Calculated properties

Cu2In3Ga in P-4m2 / r2SCAN / unit cell dimension a 4.368 angstrom / c-axis length 6.169 angstrom
rock salt MgSe, substitutional phosphorus on the magnesium site, 1 in 16 / TPSS (remark: doubtful: it includes the strain energy of another functional's geometry) / substitution energy E_sub 4.58 eV